DFT results

When the reaction O-H* + Ti(OEt)4 → O-Ti(OEt)3* + EtOH (first ligand exchange) on hydroxylated α-Al2O3(0001), with 15.3 bridging OH per nm² (1.37 nm² cell) is calculated with HSE06-D3(BJ)//r2SCAN+rVV10 (remark: not checked against measurements), the initial-state adsorption energy ΔE_ads (negative if energetically favourable) is -1.72 eV, the ΔE_rxn (separated reactants → separated products) is -1.12 eV, the overall reaction energy at the most favourable site found (isolated reactants → isolated products) is -1.42 eV, the reaction energy from isolated reactants to adsorbed products (before desorption) is -1.91 eV and the volatile by-product desorption energy is 0.79 eV.

We ran ωB97M-V//r2SCAN+rVV10 on the reaction O-H* + AlMe3 → O-AlMe2* + CH4 (first ligand exchange) on dried amorphous SiO2, with strained, exposed Si and 1.4 free OH per nm² (1.45 nm² cell) (remark: not checked against measurements; one patch of a glass that a learned potential made) and found that its binding energy before reaction (negative if bound) is -1.04 eV, its ΔE_rxn from the separated reactants to the separated products is -2.33 eV, its reaction energy from separated reactants to adsorbed products, before desorption is -2.44 eV and its energy of desorption of the gaseous product is 0.11 eV.

When the etch step (*Ge)2GeBr2 + H2O(g) → (*Ge)GeBr2(OH) + *GeH (H2O breaking the Ge-Ge back bond; once the site has reacted with 1 Br2) on dimerized Ge(100)-(2×1) with one terminal Ge-Br bond per dimer atom (1.28 nm² cell) is calculated with HSE06-D3(BJ)//r2SCAN+rVV10 (remark: not checked against measurements; includes the strain of a crowded layer; one ligand starts as a bridge to another atom), the binding energy of the reactant to the surface (negative if bound) is -0.26 eV.

When the reaction SiH(NMe2)3 → SiH(NMe2)2* + NMe2* (dissociative adsorption) on bare Si(100), with buckled dimers (p(2×2)) (1.18 nm² cell) is calculated with r2SCAN+rVV10 (remark: not checked against measurements), the initial-state adsorption energy ΔE_ads (negative if energetically favourable) is -2.18 eV and the ΔE from isolated reactants to the product in its lowest-energy configuration found is -3.18 eV.

When the reaction N-H* + SiHMe3 → N-SiMe3* + H2 (first ligand exchange) on β-phase Si₃N₄(0001) at coverages of 6.0 NH₂ nm⁻² and 6.0 NH nm⁻² (1.50 nm² cell) is calculated with rev-vdW-DF2//r2SCAN+rVV10 (remark: not checked against measurements), the initial-state adsorption energy ΔE_ads (negative if energetically favourable) is -0.34 eV, the ΔE_rxn (separated reactants → separated products) is -0.71 eV, the reaction energy from isolated reactants to adsorbed products (before desorption) is -0.76 eV and the volatile by-product desorption energy is 0.05 eV.

We ran r2SCAN+rVV10 on the etch step (*C)3Si• + SF4(g) → (*C)3SiF + SF3(g) (the dangling bond taking F from SF4) on 4H-SiC(0001) with a monolayer of H (one on each outermost Si atom) (0.98 nm² cell) (remark: not checked against measurements; on the hexagonally stacked one of this polytype's two terraces) and found that its binding energy of the reactant to the surface (negative if bound) is -0.35 eV and its reaction energy from separated reactants to adsorbed products is -2.80 eV.

When the etch step *AlCl + Cl2(g) → *AlCl-Cl + Cl (on 1 Al), where Cl is shared with Al (Cl2 splitting its Cl-Cl bond; once the site has reacted with 1 Cl2) on bare AlN(10-10) (0.93 nm² cell) is calculated with r2SCAN+rVV10 (remark: not checked against measurements), the binding energy of the reactant to the surface (negative if bound) is -1.12 eV.

When the reaction O-H* + V(NMe2)4 → O-V(NMe2)3* + HNMe2 (first ligand exchange) on hydroxylated monoclinic HfO2(-111), with 2.3 terminal OH and 2.3 bridging OH per nm² (1.31 nm² cell) is calculated with HSE06-D3(BJ)//r2SCAN+rVV10 (remark: not checked against measurements), the binding energy before reaction (negative if bound) is -1.55 eV, the ΔE_rxn from the separated reactants to the separated products is -1.71 eV, the reaction energy from separated reactants to separated products, best site found is -2.80 eV, the reaction energy from separated reactants to adsorbed products, before desorption is -2.23 eV and the energy of desorption of the gaseous product is 0.53 eV.